Q: What does r²SCAN+D3(BJ)-ATM give for Zn$_{2}$Cd$_{4}$S$_{5}$Se (#1)?
A: The hole mass (harmonic mean over directions) is 0.354 m_e and the energy of mixing from Zn6S5Se and Cd6S5Se in the C222 structure is 7.067 meV/atom.

Task: estimate the rVV10 result for an atomically thin sheet of ZrSn$_{2}$S$_{4}$Se$_{2}$ (#12) (number of layers: 2).
Answer: hole mass (harmonic mean over directions) 0.579 m_e